r2SCAN+D3(BJ) run on C2H5N11O2 (#2), at 3 GPa (remark: doubtful) finished: average electron effective mass = 6.99 mₑ
rev-vdW-DF2 run on Si2H2Cl4 (P21/c) finished: average electron effective mass = 1.61 mₑ
TPSS run on CdZnGeSe4 (I-4), -3% biaxial strain in the (001) plane finished: average electron effective mass = 0.14 mₑ
GGA-PBEsol run on Cu2K4AsSb (#38), -3% uniaxial strain along [100], other dimensions held finished: average electron effective mass = 0.37 mₑ
GGA-PBEsol run on Zn2CaO3 (#119) finished: average electron effective mass = 0.26 mₑ
TASK run on InCs2H5 (#123), -1% uniaxial strain along [110] finished: average electron effective mass = 0.47 mₑ
r2SCAN meta-GGA run on vacancy-ordered double perovskite rubidium hexachloroplatinate (#225), +1% biaxial strain in the (001) plane (remark: doubtful) finished: average electron effective mass = 0.77 mₑ
rVV10 run on C6H4Br2O2Te (#7), on the lattice of C6H4Br2O2Se finished: average electron effective mass = 1.54 mₑ
r2SCAN meta-GGA run on Al3Ga3In2As8 (#156) finished: average electron effective mass = 0.07 mₑ
GGA-PBEsol run on BeMnS2 (I-42d) (remark: doubtful: two programs disagree under PBEsol) finished: average electron effective mass = 2.48 mₑ
TPSS run on trirutile magnesium tantalate finished: average electron effective mass = 1.47 mₑ
GGA-PBEsol run on CoLiNa2H6 (#164) finished: average electron effective mass = 0.70 mₑ
DFT-LDA run on indium selenide bromide (#156) finished: average electron effective mass = 0.15 mₑ
GGA-PBEsol run on Tl2TeCl4I2 (#87) finished: average electron effective mass = 0.69 mₑ
HISS+SOC run on C7H8O2Te (#2), at 4 GPa finished: average electron effective mass = 1.40 mₑ
rVV10 run on CH3Cl (#36) finished: average electron effective mass = 0.87 mₑ